Simulation summary

1. MgGa5 (P-62m): SevenNet-0 (machine-learned potential) wavenumber of the lowest-lying optical phonon at the Brillouin zone centre (negative if imaginary) 36.09 1/cm
2. LaPtGa3 (I4mm): r2SCAN wavenumber of the lowest-lying optical phonon at the Brillouin zone centre (negative if imaginary) 66.46 1/cm
3. cubic BaMoO₃, -3% [111] uniaxial strain, lateral dimensions fixed: HSE06 wavenumber of the lowest-lying optical phonon at the Brillouin zone centre (negative if imaginary) 147.5 1/cm
4. HfSn₄S₆Se₄ (P3m1), (0001) biaxial strain, ε = +1.5%: rVV10 wavenumber of the lowest-lying optical phonon at the Brillouin zone centre (negative if imaginary) 13.78 1/cm